orthorhombic Pd₃Se (Cmcm, No. 63); r2SCAN; average DOS within approximately ±0.2 eV of the Fermi level 0.348 states/eV per atom
hexagonal CaPt₆B₂ (P6/mmm, No. 191); r2SCAN+SOC; average DOS within approximately ±0.2 eV of the Fermi level 0.291 states/eV per atom